crystal  symmetry  case  theory  remark  result
SrAg2Si2  I4/mmm  +2% biaxial strain in the (001) plane  PET-OMAD-S (machine-learned potential)  -  energy relative to the unstrained cell 5.396 meV/atom; mean in-plane stress, positive in tension 2.291 GPa
ordered W0.75Mo0.25O3  I4mm  (100) biaxial strain, ε = -1.5%  GGA-PBE  doubtful: the gap is so narrow that the bands may be inverted  mean electron mass 0.22 electron masses